| compound | symmetry | system | theory | result |
|---|---|---|---|---|
| ScCu2Al | Fm-3m, no. 225 | neutral Cu_{Al} defect, supercell of 32 atoms | r2SCAN-L | DOS near E_F (about ±0.4 eV) 0.440 states/eV per atom |
| MnFe4PtNi2 | Cm, no. 8 | (010) slab, 6.8 Å slab | HSE06 | magnetization M 2.30 μ_B/atom |